Compound & System & Functional & Remark & log₁₀ of the equilibrium monomer fraction on a formula-unit basis at 100 °C & log₁₀ of the equilibrium monomer fraction on a formula-unit basis at 200 °C & log₁₀ of the equilibrium monomer fraction on a formula-unit basis at 300 °C & log₁₀ of the equilibrium monomer fraction on a formula-unit basis at 400 °C \\
\hline
gaseous CuI & 10 Pa diluted in 100 Pa N$_{2}$ & r2SCAN-D4//PBE0-D3(BJ) & not checked against measurements & -18.8 & -13.1 & -9.4 & -6.8 \\
gaseous MoI4 & 10 Pa diluted in 100 Pa N$_{2}$ & r2SCAN-D4//PBE0-D3(BJ) & not checked against measurements; a ground state's spin is unsure & 0.0 & 0.0 & 0.0 & 0.0 \\
gaseous AlI3 & 10 Pa diluted in 100 Pa N$_{2}$ & ωB97M(2)//PBE0-D3(BJ) & not checked against measurements & -0.6 & 0.0 & 0.0 & 0.0 \\
gaseous TiBr4 & 10 Pa diluted in 100 Pa N$_{2}$ & CCSD(T)//PBE0-D3(BJ) & not checked against measurements & 0.0 & 0.0 & 0.0 & 0.0 \\